LAK ΔSCF on r2SCAN geometries run on amorphous InGaZnO4, Zn atom (neighbours O at 2.00, 2.09, 2.09 and 2.17 Å; H at 1.71 Å; nearest metal In at 3.01 Å; 1.71 Å from the defect) at an O vacancy holding two H (charge 0; as two H on metals; the missing O was bonded to 2 Ga and 1 Zn; nearest metals Ga at 1.9 Å, Zn at 2.1 Å, Ga at 2.5 Å, Ga at 3.1 Å and Zn at 3.4 Å) (remark: not checked against measurements; a learned potential made the glass) finished: Zn 2p chemical shift in binding energy, referenced to the average of all Zn sites in the defect-free film = -0.04 eV